When ScNbO4 [I41/a] is calculated with r²SCAN, the electron effective mass is 1.84 m_e.
We ran evGW@r2SCAN on Ga3Sr3Ge2SbO14 [P321] and found that its calculated energy band gap is 6.2 eV.
Measurements on Si (Fd-3m) at ambient pressure find a highest zone-centre phonon of 523 cm⁻¹ (298 K, Raman scattering). When Si [Ia-3] (at 8 GPa) is calculated with SG4 (remark: without LO-TO splitting), the highest optical phonon frequency at Γ is 539 cm⁻¹.
When Cu4S3O [I-42m] is calculated with HSE, the volume is 16 Å³/atom.
When AlGaTe3 [Cmc21] is calculated with BEEF-vdW (remark: doubtful), the electron effective mass is 0.30 m_e.
We ran r²SCAN on Al3SbAs2 [I-4m2] and found that its hole eff. mass (directional harmonic avg.) is 0.245 m_e.
When Cd3MnSe4 [R3m] is calculated with LDA (remark: not the ground state), the volume is 27 Å³/atom.
When ScIn2N3 [Imm2] is calculated with GGA-PBEsol, the incompressibility is 139 GPa.
When Zn4BeSTe4 [I-4] is calculated with MACE-MPA-0 (machine-learned potential) (remark: without LO-TO splitting), the highest optical phonon frequency at Γ is 459 cm⁻¹.
We ran GGA-PBEsol on Na3WO3F3 [R3] (+1.2% uniaxial strain along [0001]) and found that its minimum optical phonon frequency ω_min at the Γ point (imaginary modes negative) is 124.2 cm⁻¹, its mean clamped-ion dielectric constant is 2.480, its mean long-wavelength refractive index is 1.575 and its extraordinary minus ordinary refractive index is -0.083.
We ran sX-LDA on In4P3As [Pmm2] and found that its calculated energy band gap is 0.8 eV.
When RbNaCdS2 [I-4m2] is calculated with PET-OMat-S (machine-learned potential), the modulus of rigidity (Hill average) is 6.54 GPa, the isotropic Young's modulus in the Voigt–Reuss–Hill (VRH) scheme is 17.77 GPa, the C11 is 53.84 GPa, the C12 is 9.61 GPa, the C13 is 7.84 GPa and the C33 is 34.60 GPa.
We ran r²SCAN on Al3Co2 [P-3m1] (remark: without LO-TO splitting) and found that its highest optical phonon frequency at Γ is 395 cm⁻¹.
We ran MACE-MPA-0 (machine-learned potential) on ordered Cd0.5Hg0.25Zn0.25Se0.5S0.5 [Pmm2] and found that its heat of formation is -0.5 eV atom⁻¹.
When Ga6SbAs5 [Cm] is calculated with PET-MAD-S 1.6 (machine-learned potential), the minimum optical phonon frequency ω_min at the Γ point (imaginary modes negative) is 47.91 cm⁻¹.
When ordered Cd0.75Hg0.25S0.5Se0.5 [R3m] (under biaxial strain of +1% in the (10-10) plane) is calculated with PET-MAD-S 1.6 (machine-learned potential), the volume is 28 Å³/atom.
We ran SCAN+rVV10 on Rh2Cr [P63/mmc] (under biaxial strain of -1% in the (11-20) plane) and found that its volume is 13 Å³/atom.
When MnCd2I5Cl [Cm] (under uniaxial strain of +3% in the [100] direction) is calculated with PBEsol+DMFT, the calculated energy band gap is 2.7 eV.
We ran GGA-PBEsol on Pd3VTi4 [P4/mmm] and found that its volume is 15 Å³/atom.
We ran GGA-PBEsol on AgCuBa2O3 [Cm] and found that its modulus of rigidity (Hill average) is 17.25 GPa, its isotropic Young's modulus in the Voigt–Reuss–Hill (VRH) scheme is 46.28 GPa, its frequency of the highest optical mode at Γ in the computed cell is 691.1 cm⁻¹, its ΔE_mix vs. C2/m Ba2Cu2O3 and C2/m Ba2Ag2O3 is 5.991 meV/atom, its Poisson's ratio (Voigt–Reuss–Hill average) is 0.341 and its isotropic aggregate V_P is 3.603 km s⁻¹.
When Hf2N2Se [P63/mmc] ((0001) in-plane biaxial strain of +1.5%, no out-of-plane cell relaxation) is calculated with GGA-PBEsol, the minimum optical phonon frequency ω_min at the Γ point (imaginary modes negative) is 50.00 cm⁻¹.
When MgBaBO3F [P-6] is calculated with r2SCAN0, the calculated energy band gap is 7.0 eV.
We ran r2SCAN0 on Sc3Ga2N5 [R-3m] (on the lattice of Sc3In2N5) and found that its calculated energy band gap is 3.1 eV.
When ordered ZrTaSi0.75Ge0.25 [I4mm] is calculated with r2SCAN+rVV10 (remark: doubtful: it includes the strain energy of another functional's geometry), the heat of formation is -0.8 eV atom⁻¹.
We ran PET-OMAD-S+D3(BJ) (machine-learned potential) on HfSSe [P3m1] (under biaxial strain of +1% in the (0001) plane) and found that its minimum optical phonon frequency ω_min at the Γ point (imaginary modes negative) is 21.03 cm⁻¹.
We ran LDA on BSi2As [I-42d] (under biaxial strain of +0.5% in the (100) plane) and found that its minimum optical phonon frequency ω_min at the Γ point (imaginary modes negative) is 149.4 cm⁻¹.
When AuIn4Sb5 [R3m] is calculated with PET-OMat-S (machine-learned potential), the incompressibility is 40 GPa.
When Sr2BaSb2 [P-3m1] is calculated with HSE, the minimum optical phonon frequency ω_min at the Γ point (imaginary modes negative) is 63.93 cm⁻¹.
When Mn3Be3Se4Te2 [P3m1] is calculated with r²SCAN (remark: not the ground state), the volume is 23 Å³/atom.
When CGe3 [P-4m2] is calculated with GGA-PBEsol, the calculated energy band gap is 0.0 eV.
We ran r²SCAN on YAcNa2TeS3 [Pm] and found that its frequency of the highest optical mode at Γ in the computed cell is 257.2 cm⁻¹ and its ΔE_mix vs. P2/m Na2AcYS4 and P2/m Na2AcYTe4 is 8.936 meV/atom.
When Cd2Mg4S3Se3 [P3m1] is calculated with GGA-PBEsol, the C13 is 37.19 GPa, the C33 is 82.32 GPa, the C44 is 13.96 GPa, the Poisson's ratio (Voigt–Reuss–Hill average) is 0.361, the isotropic aggregate V_P is 4.526 km s⁻¹ and the polycrystalline shear wave velocity is 2.110 km s⁻¹.